Calculated properties

According to DFT-HSE06, tantalum replacing hafnium paired with aluminum replacing hafnium (TaHf–AlHf) in ferroelectric orthorhombic HfO$_2$ (charge -1, spin 1/2, about C1 symmetry, nucleus: Hf with 7 O at 2.02 to 2.28 Å, 3.42 Å from the atom with the most spin) (remark: hardly checked against measurements for such a metal; the electron may be partly the host's own; the isotropic part lacks core polarization) has an isotropic ¹⁷⁷Hf hyperfine coupling a of 12.7 MHz and an axial ¹⁷⁷Hf hyperfine coupling b (A∥ = a + 2b) of 0.36 MHz. At the DD-PBE0 on HSE06 geometries level, titanium replacing hafnium paired with aluminum replacing silicon (TiHf–AlSi) in HfSiO$_4$ in I4$_1$/amd (charge +2, spin 3/2, about C1 symmetry, nucleus: Hf with 8 O at 2.05 to 2.31 Å, 4.05 Å from the atom with the most spin) (remark: hardly checked against measurements for such a metal; the isotropic part lacks core polarization) shows an isotropic ¹⁷⁷Hf hyperfine coupling a of -6.17 MHz and an axial ¹⁷⁷Hf hyperfine coupling b (A∥ = a + 2b) of 0.22 MHz. According to PBEsol on HSE06 geometries, tin replacing silicon paired with hafnium replacing silicon (SnSi–HfSi) in low quartz (SiO$_2$) (charge +1, spin 1/2, about C1 symmetry, nucleus: Hf with 6 O at 1.89 to 2.76 Å, part of the defect, 2.28 Å from the atom with the most spin) (remark: the isotropic part lacks core polarization) has an isotropic ¹⁷⁷Hf hyperfine coupling a of -22.2 MHz and an axial ¹⁷⁷Hf hyperfine coupling b (A∥ = a + 2b) of -0.22 MHz. At the PBEsol on HSE06 geometries level, yttrium replacing zirconium paired with yttrium replacing hafnium (YZr–YHf) in HfZrO$_4$ in Pc (polar orthorhombic phase, Hf and Zr in alternate (001) planes, charge -1, spin 1/2, about C1 symmetry, nucleus: Hf with 7 O at 2.06 to 2.22 Å, 2.12 Å from the atom with the most spin) (remark: this charge is never the stable one; the isotropic part lacks core polarization) shows an isotropic ¹⁷⁷Hf hyperfine coupling a of -14.2 MHz and an axial ¹⁷⁷Hf hyperfine coupling b (A∥ = a + 2b) of -0.40 MHz.